Computed values

vanadium monoselenide (VSe) (space group P63/mmc); r2SCAN meta-GGA; electron effective mass m* 1.60 m₀
Eu2YTaO7 (space group Cmcm); r2SCAN meta-GGA; electron effective mass m* 11.00 m₀